EAM (force field) gives TiWMo2Al12 [P-1, triclinic] (remark: doubtful: the cell and its end members may not have kept one structure) a formation energy referenced to the C2/m phases of TiMoAl6 and WMoAl6 of -5.824 meV per atom.